Computed values

bixbyite indium oxide, In-site B (BIn), neutral B_In, C2 host site, B relaxed into an interstitial-vacancy-like configuration by HSE06 hybrid DFT => on-site force constant of B (softest direction) 17.7 eV/Å², on-site force constant of B (intermediate direction) 38.2 eV/Å², on-site force constant of B (stiffest direction) 42.4 eV/Å²
wurtzite aluminum nitride (space group P63mc), B in an interstitial position (B_i), in the q = +3 charge state by HSE06 hybrid DFT (remark: from a small supercell, whose images affect the defect strongly) => on-site force constant of B (softest direction) 16.5 eV/Å², on-site force constant of B (intermediate direction) 35.5 eV/Å², on-site force constant of B (stiffest direction) 35.6 eV/Å²